Computed values

wurtzite AlN (P63mc), interstitial Fe, charge +3, 1 unpaired electron, no free-carrier scattering, 1e20 defects/cm³, averaged over directions
functional: PBEsol (partly with r2SCAN force constants) + T-matrix and Boltzmann transport
remark: the same calculation in r2SCAN missed its lab check on dopants that give free carriers; the defect's scattering is probably a little low; leaves out scattering by the defect's spin or reorientation
lattice thermal conductivity at 300 K (with only the defect's force-constant change, as if it had no mass): 170 W/(m K)

diamond-cubic Ge (Fd3̄m, No. 227), substitutional I (IGe), +1 charge state, 1 × 10²⁰ defects per cm³, excluding phonon scattering by free carriers
functional: HSE06 (partly with r2SCAN force constants) + T-matrix and Boltzmann transport
remark: the same calculation in r2SCAN missed its lab check on dopants that give free carriers; rough, as its electronic state depends on the k-points; the force constants are rough
lattice thermal conductivity at 300 K (free paths limited by boundaries to 20 nm): 6.12 W/(m K)
lattice thermal conductivity at 300 K (free paths limited by boundaries to 100 nm): 10.3 W/(m K)
lattice thermal conductivity at 300 K (free paths limited by boundaries to 1000 nm): 15.2 W/(m K)

3C-SiC (F4̄3m, No. 216), Cr-for-C substitution (CrC), Q = +2 e, N_unpaired = 2, Cr shifted off the lattice site (quasi-interstitial with adjacent vacancy), free-carrier scattering omitted
functional: r2SCAN + T-matrix and Boltzmann transport
remark: this method missed its lab check on dopants that give free carriers; the defect's scattering is probably a little low; leaves out scattering by the defect's spin or reorientation; may not be converged in the phonon mesh; rough, as a distortion around the defect is nearly unstable; the force constants are rough
lattice thermal conductivity at 300 K (1e17 defects/cm³): 501 W/(m K)
lattice thermal conductivity at 300 K (1e18 defects/cm³): 472 W/(m K)
lattice thermal conductivity at 300 K (1e19 defects/cm³): 335 W/(m K)
lattice thermal conductivity at 300 K (1e20 defects/cm³): 141 W/(m K)

bixbyite In2O3 (Ia-3), Mo on In's site, C2-symmetric In site, charge +2, 1 unpaired electron, no free-carrier scattering
functional: HSE06 (partly with r2SCAN force constants) + T-matrix and Boltzmann transport
remark: the same calculation in r2SCAN missed its lab check on dopants that give free carriers; the defect's scattering is probably a little low; leaves out scattering by the defect's spin or reorientation
lattice thermal conductivity at 300 K (1e17 defects/cm³): 12.8 W/(m K)
lattice thermal conductivity at 300 K (1e18 defects/cm³): 12.7 W/(m K)
lattice thermal conductivity at 300 K (1e19 defects/cm³): 12.6 W/(m K)
lattice thermal conductivity at 300 K (1e20 defects/cm³): 11.4 W/(m K)
lattice thermal conductivity at 300 K (1e21 defects/cm³): 7.72 W/(m K)

MgO (Fm-3m), interstitial P, charge -1, no free-carrier scattering
functional: PBEsol (partly with r2SCAN force constants) + T-matrix and Boltzmann transport
remark: the same calculation in r2SCAN missed its lab check on dopants that give free carriers; the defect's scattering is probably a little low
lattice thermal conductivity at 300 K (1e17 defects/cm³): 54.2 W/(m K)
lattice thermal conductivity at 300 K (1e18 defects/cm³): 53.7 W/(m K)
lattice thermal conductivity at 300 K (1e19 defects/cm³): 49.3 W/(m K)
lattice thermal conductivity at 300 K (1e20 defects/cm³): 31.3 W/(m K)
lattice thermal conductivity at 300 K (1e21 defects/cm³): 11.4 W/(m K)

monoclinic Ga₂O₃, interstitial Si atom (Siᵢ), +4 charge state, 1 × 10²⁰ defects per cm³, excluding scattering by free carriers, isotropic average
functional: PBEsol (partly with r2SCAN force constants) + T-matrix and Boltzmann transport
remark: the same calculation in r2SCAN missed its lab check on dopants that give free carriers; the defect's scattering is probably a little low; rough, as a distortion around the defect is nearly unstable
lattice thermal conductivity at 300 K (free paths limited by boundaries to 20 nm): 3.89 W/(m K)
lattice thermal conductivity at 300 K (free paths limited by boundaries to 100 nm): 5.23 W/(m K)
lattice thermal conductivity at 300 K (free paths limited by boundaries to 1000 nm): 6.95 W/(m K)

B4 ZnO, Sr-for-Zn substitution (SrZn), direction-averaged value for charge-neutral defects
functional: r2SCAN + T-matrix and Boltzmann transport
remark: this method missed its lab check
lattice thermal conductivity at 300 K (1e17 defects/cm³): 48.0 W/(m K)
lattice thermal conductivity at 300 K (1e18 defects/cm³): 47.4 W/(m K)
lattice thermal conductivity at 300 K (1e19 defects/cm³): 43.0 W/(m K)
lattice thermal conductivity at 300 K (1e20 defects/cm³): 29.7 W/(m K)
lattice thermal conductivity at 300 K (1e21 defects/cm³): 13.0 W/(m K)

monoclinic HfO₂, Cu-for-Hf substitution (CuHf), charge -2, 1 unpaired electron, Cu relaxed off the site, no free-carrier scattering, 1e20 defects/cm³, axes a < b < c
functional: HSE06 (partly with r2SCAN force constants) + T-matrix and Boltzmann transport
remark: the same calculation in r2SCAN missed its lab check on dopants that give free carriers; the defect's scattering is probably a little low; leaves out scattering by the defect's spin or reorientation; the host's anharmonic force constants fit less well than usual
lattice thermal conductivity at 300 K (along a): 10.7 W/(m K)
lattice thermal conductivity at 300 K (along b): 11.5 W/(m K)
lattice thermal conductivity at 300 K (perpendicular to a and b): 9.15 W/(m K)

corundum (Al₂O₃), interstitial C atom (Cᵢ), q = -2, w/o free-carrier scattering, directional avg.
functional: r2SCAN + T-matrix and Boltzmann transport
remark: this method missed its lab check on dopants that give free carriers; the defect's scattering is probably a little low
lattice thermal conductivity at 300 K (1e17 defects/cm³): 39.5 W/(m K)
lattice thermal conductivity at 300 K (1e18 defects/cm³): 39.3 W/(m K)
lattice thermal conductivity at 300 K (1e19 defects/cm³): 37.5 W/(m K)
lattice thermal conductivity at 300 K (1e20 defects/cm³): 27.6 W/(m K)
lattice thermal conductivity at 300 K (1e21 defects/cm³): 12.9 W/(m K)

diamond (C), interstitial Cu atom (Cuᵢ), q = -2, S = 1/2, no scattering by free electrons or holes
functional: r2SCAN + T-matrix and Boltzmann transport
remark: this method missed its lab check on dopants that give free carriers; leaves out scattering by the defect's spin or reorientation; rough, as it's largely extrapolated to long waves
lattice thermal conductivity at 300 K (1e21 defects/cm³): 90.4 W/(m K)

ZnInGaO4 (R3m), Ba on In's site, ordered model, charge -1, no free-carrier scattering, 1e20 defects/cm³
functional: r2SCAN + T-matrix and Boltzmann transport
remark: this method missed its lab check on dopants that give free carriers; the defect's scattering is probably a little low; the real, disordered material conducts heat much less well
lattice thermal conductivity at 300 K (perpendicular to c): 21.9 W/(m K)
lattice thermal conductivity at 300 K (along c): 14.9 W/(m K)

diamond cubic Si (Fd3̄m, No. 227), substitutional Se (SeSi), neutral point defects, number density 1·10²⁰ cm⁻³
functional: HSE06 (partly with r2SCAN force constants) + T-matrix and Boltzmann transport
remark: the same calculation in r2SCAN missed its lab check; rough, as its electronic state depends on the k-points; the force constants are rough
lattice thermal conductivity at 300 K (with only the defect's mass change): 104 W/(m K)
lattice thermal conductivity at 300 K (with only the defect's force-constant change): 84.2 W/(m K)

zinc blende BP, interstitial N atom (Nᵢ), -1 charge state, 1 × 10²⁰ defects per cm³, excluding phonon scattering by free carriers
functional: HSE06 (partly with r2SCAN force constants) + T-matrix and Boltzmann transport
remark: the same calculation in r2SCAN missed its lab check on dopants that give free carriers; may not be converged in the phonon mesh; from a small supercell, whose images affect the defect strongly; rough, as an atom is too loosely held to be harmonic
lattice thermal conductivity at 300 K (with only the defect's force-constant change, as if it had no mass): 256 W/(m K)

rutile SnO₂, Fe-for-Sn substitution (FeSn), 1 × 10^20 defects per cm^3, each with charge -1 and 5 unpaired electrons, no scattering by free carriers, mean over crystal directions
functional: r2SCAN + T-matrix and Boltzmann transport
remark: this method missed its lab check on dopants that give free carriers; the defect's scattering is probably a little low; leaves out scattering by the defect's spin or reorientation
lattice thermal conductivity at 300 K (free paths limited by boundaries to 20 nm): 11.5 W/(m K)
lattice thermal conductivity at 300 K (free paths limited by boundaries to 100 nm): 22.0 W/(m K)
lattice thermal conductivity at 300 K (free paths limited by boundaries to 1000 nm): 34.6 W/(m K)

wurtzite GaN (P63mc), interstitial Cl, charge +1, no free-carrier scattering, 1e20 defects/cm³
functional: HSE06 (partly with r2SCAN force constants) + T-matrix and Boltzmann transport
remark: the same calculation in r2SCAN missed its lab check on dopants that give free carriers; the defect's scattering is probably a little low; rough, as a distortion around the defect is nearly unstable
lattice thermal conductivity at 300 K (perpendicular to c): 62.0 W/(m K)
lattice thermal conductivity at 300 K (along c): 55.9 W/(m K)

sphalerite ZnSe, C-for-Zn substitution (CZn), neutral point defects, number density 1·10²⁰ cm⁻³
functional: r2SCAN + T-matrix and Boltzmann transport
remark: this method missed its lab check
lattice thermal conductivity at 300 K (with only the defect's mass change): 16.3 W/(m K)
lattice thermal conductivity at 300 K (with only the defect's force-constant change): 10.6 W/(m K)

beta-Si₃N₄ (P6₃/m, No. 176), vanadium-for-Si substitution, +1 charge state, 1 × 10²⁰ defects per cm³, excluding phonon scattering by free carriers
functional: r2SCAN + T-matrix and Boltzmann transport
remark: this method missed its lab check on dopants that give free carriers; the defect's scattering is probably a little low; this method makes the pure crystal's conductivity far too high
lattice thermal conductivity at 300 K (perpendicular to c): 92.2 W/(m K)
lattice thermal conductivity at 300 K (along c): 181 W/(m K)

zinc-blende GeSi (F-43m), Na on Si's site, ordered model, neutral, 1 unpaired electron
functional: HSE06 (partly with r2SCAN force constants) + T-matrix and Boltzmann transport
remark: the same calculation in r2SCAN missed its lab check; leaves out scattering by the defect's spin or reorientation; may not be converged in the phonon mesh; the change in the bonds probably reaches beyond the atoms calculated; rough, as it's largely extrapolated to long waves; rough, as its spin state depends on the k-points; the real, disordered material conducts heat much less well; rough, as an atom is too loosely held to be harmonic
lattice thermal conductivity at 300 K (1e21 defects/cm³): 6.12 W/(m K)

cubic GaP, Cr-for-Ga substitution (CrGa), defect charge -1, spin moment 4 μB, concentration 1·10²⁰ cm⁻³, neglecting scattering by free electrons and holes
functional: HSE06 (partly with r2SCAN force constants) + T-matrix and Boltzmann transport
remark: the same calculation in r2SCAN missed its lab check on dopants that give free carriers; the defect's scattering is probably a little low; leaves out scattering by the defect's spin or reorientation; rough, as its electronic state depends on the k-points
lattice thermal conductivity at 300 K (with only the defect's force-constant change): 29.6 W/(m K)